Simulation summary

compound & symmetry & system & method & remark & result \\
\hline
anatase TiO$_{2}$ & I4$_{1}$/amd, tetragonal & $\mathrm{Co_{Ti}}$, charge +1, spin 1, about Cs symmetry, nucleus: O with 1 Co at 1.80 Å and 2 Ti at 2.20 to 2.40 Å, 1.8 Å from the atom with the most spin & DD-PBE0 on HSE06 geometries & a lower, rearranged state exists & ¹⁷O isotropic hyperfine coupling constant -25.8 MHz; anisotropic ¹⁷O hyperfine coupling constant b (A∥ = a + 2b) -57.6 MHz; nuclear quadrupole coupling constant of ¹⁷O -10.4 MHz; spin-up minus spin-down electron count in the atom's Voronoi cell 0.864 electrons \\
near-interface oxygen vacancy in a-Y$_{2}$O$_{3}$/a-SiO$_{2}$ & - & distance to interface 1 = 5.6 Å, in a-SiO$_{2}$, Si coordination number 2 & HSE06 & one site in one model; a metastable level; includes a wider rearrangement of the stack; this method missed its lab check; includes rebonding & optical (vertical) transition level ε$_{opt}$(+1→0) with respect to the valence band maximum of amorphous Y$_{2}$O$_{3}$ 5.29 eV; E(q = 0, geometry of q = +1) − E(q = 0, relaxed geometry) 4.63 eV; configuration-coordinate difference ΔQ between the +1 and 0 charge states 13.8 amu^½ Å \\
trigonal W$_{2}$C & P$\bar{3}$1m, trigonal & vacancy-mediated Pd diffusion, occupying the W lattice site, associated with a missing W atom & PBEsol on r2SCAN geometries & not checked against measurements; activation energies built on it missed their lab check & diffusion barrier along [001] 3.03 eV; upper limit on the migration energy for diffusion in all three dimensions 3.41 eV; highest saddle-point energy for solute jumps, relative to the most stable solute–vacancy pair 1.42 eV \\
monoclinic ZrO$_{2}$ & - & $\mathrm{Mg_{Zr}}$–$\mathrm{C_{O}}$ center, charge -1, spin 1/2, on the O site with 3 Zr at a mean 2.09 Å, about C1 symmetry, nucleus: Zr with 6 O at 2.10 to 2.29 Å and 1 C at 2.38 Å, 2.38 Å from the atom with the most spin & HSE06 & this charge is never the stable one & C$_{Q}$(⁹¹Zr) -47.3 MHz; nuclear quadrupole coupling asymmetry η 0.44; spin-up minus spin-down electron count in the atom's Voronoi cell 0.087 electrons; local s-channel spin population (PAW-sphere projection) 0.013 electrons; PAW-sphere p spin population of the atom 0.004 electrons; d-orbital spin population in the atom's PAW sphere 0.055 electrons \\